Calculated properties

1. TlI-type SnS: r2SCAN+rVV10 median energy of optical transitions 2.849 eV
2. thortveitite-type In2Si2O7, at 10 GPa: DFT (PBEsol) median energy of optical transitions 10.74 eV
3. LaCuSe2 (P63/mmc): r2SCAN meta-GGA median energy of optical transitions 5.394 eV
4. TiSeS4 (P2/m), -3.6% biaxial strain in the (100) plane: TASK median energy of optical transitions 3.059 eV
5. K2CaPbI6 (Fm-3m): SCAN median energy of optical transitions 5.813 eV
6. Ba2LaAcO4Cl2 (Amm2): r2SCAN meta-GGA median energy of optical transitions 8.947 eV
7. RbScGaF7 (Amm2): HSE06 hybrid DFT median energy of optical transitions 15.76 eV
8. 8H-SiC: TM median energy of optical transitions 7.351 eV